Computed values

MgO (#225), C incorporated on the O sublattice (CO), defect charge of -2 by DFT (PBEsol) → distance from C to Mg (the 6 nearest Mg) 2.06 Å, stretching force constant between C and Mg (the 6 nearest Mg) 6.8 eV/Å²